DFT results

Formula, Case, Functional, Remark, Result
Si(100)-(2×1) with one Si–OH and one Si–H on every dimer (same-side OH ordering along the row), "reaction O-H* + O-Zr(C5H5)(NMe2)2* → (O)2Zr(C5H5)(NMe2)* + HNMe2 (later ligand exchange; following O-H* + ZrCp(NMe2)3 → O-Zr(C5H5)(NMe2)2* + HNMe2; the grafted Zr is bonded to one O of the surface), 1.18 nm² cell", HSE06-D3(BJ)//r2SCAN+rVV10 with a ωB97M-V cluster correction, not checked against measurements; may be largely strain, "reaction energy to the separated products -0.05 eV; energy of reaction to the adsorbed products, without desorption -0.67 eV; volatile by-product desorption energy 0.62 eV"
"Cl/NH-terminated β-Si3N4(0001) (6.0 Cl/nm², 6.0 NH/nm²)", "etch step (*N)2(*NH)SiCl + HCl(g) → (*N)(*NH)SiCl2 + *NH (HCl breaking the Si-N back bond (to *N)), 1.50 nm² cell", r2SCAN+rVV10, not checked against measurements; the product is barely a minimum, energy of the product state with respect to the non-interacting reactants 2.56 eV
SiH3CH3* dissociation to CH3* and SiH3* on the silicon-terminated hexagonal MoSi2(10-11) surface, -, r2SCAN+rVV10//rev-vdW-DF2, not checked against measurements, reaction energy at infinite separation of the adsorbed species -0.97 eV
hydrogen-passivated Si0.5Ge0.5(100)-2×1 surface with a single H bonded to every dimer atom, "etch step (*GeH)(*Si)2SiH + H(g) → (*Si)2SiH2 + *GeH• (H• breaking the Si-Ge dimer bond, from the Si side), at a site with one Si that starts bonded to H at 1.49, Si at 2.35, Si at 2.36 and Ge at 2.46 Å, whose 2.46 Å bond breaks, 1.22 nm² cell", HSE06-D3(BJ)//r2SCAN+rVV10, not checked against measurements; one random arrangement of the alloy, energy of the product state with respect to the non-interacting reactants -1.42 eV
"Si-rich hydrogenated amorphous silicon nitride (a-SiN:H, 13 at.% H, Si52N56H16 supercell)", "reaction Si-Si + NH3 → Si-NH2 + H-Si of one molecule with one Si-Si bond, at one 2.34 Å bond picked as typical, with the attacked Si bonded to 3 N and 1 Si, and the leaving Si to 2 N and 2 Si at angles of 98°, 118° and 121° to the bond", PBE0-D3(BJ) on r2SCAN+rVV10 geometries, the same calculation in r2SCAN+rVV10 missed its lab check on reaction energies; the glass is a bond-switching model; other bonds change too, product-state energy with the free molecule plus empty glass as the zero of energy (negative = more stable) 0.88 eV
H-terminated Ge(110), "reaction GeH3(g) + H* → GeH4(g) (abstraction by a radical) at a surface Ge atom, 1.36 nm² cell", r2SCAN+rVV10, not checked against measurements, "reaction energy with both reactants and products at infinite separation -0.58 eV; reaction energy from separated reactants to adsorbed products, before desorption -0.74 eV; energy of desorption of the gaseous product 0.16 eV"
surface-fluorinated rutile-type SnO2(110) with an areal F density of 9.3 nm⁻², "ligand transfer F* + Hacac → acac* + HF, which hands acac to a top Sn atom (originally bonded to 5 O and 1 F), 1.29 nm² cell", RPBE//r2SCAN+rVV10, not checked against measurements; sensitive to the slab's thickness, "energy of the separated products relative to the separated reactants, in the most stable surface configuration found 1.17 eV"
SiH2I2* → SiHI2* + H* on the Si-terminated tetragonal WSi2(112) surface with 4.0 N(CH3)2/nm² preadsorbed, 1.24 nm² cell, RPBE//rev-vdW-DF2, not checked against measurements, reaction energy at infinite separation of the adsorbed species 0.82 eV
bare α-Al2O3(0001), "reaction SiH2(NHtBu)2 → SiH2(NHtBu)* + NHtBu* (dissociative adsorption), 1.37 nm² cell", r2SCAN+rVV10, not checked against measurements; other bonds change too, ΔE from reactants at infinite separation to product -3.53 eV
reaction iPr-amd* → CH3CH(CH3)NC(CH3)NC(CH3)CH3* + H* on Al-terminated Ni2Al3(10-11), "iPr-amd: N,N'-diisopropylacetamidinate", RPBE//rev-vdW-DF2, not checked against measurements, reaction energy at infinite separation of the adsorbed species 0.08 eV
H-covered 4H-SiC(0001), "reaction Cl(g) + H* → HCl(g) (abstraction by a radical) at a surface Si atom, 0.98 nm² cell", HSE06-D3(BJ)//r2SCAN+rVV10, not checked against measurements, E_rxn (non-interacting reactants to non-interacting products) -0.62 eV; reaction energy from isolated reactants to adsorbed products (before desorption) -0.92 eV; volatile by-product desorption energy 0.31 eV
"a-HfO2 surface, no adsorbates", "etch step F2(g) → 2 F (together on 1 Hf), with the surface's Hf-O and O-O formed, and O-Hf parted (F2 breaking its F-F bond), 1.19 nm² cell", ωB97M-V//r2SCAN+rVV10, not checked against measurements; one patch of a glass that a learned potential made; other bonds change too, reaction energy ΔE_r from the isolated reactants to the product -3.65 eV